First-principles data

Q: What does r2SCAN give for nickel at the [1$\bar{1}$0] tilt Σ3 (112) symmetric coincidence-site-lattice grain boundary in BCC Mo (solute at the Mo site with the most free volume, 1 atom per 0.73 nm²) (remark: this method missed its lab check)?
A: The segregation energy ΔE$_{seg}$ from a bulk Mo substitutional site (negative if bound) is -0.17 eV.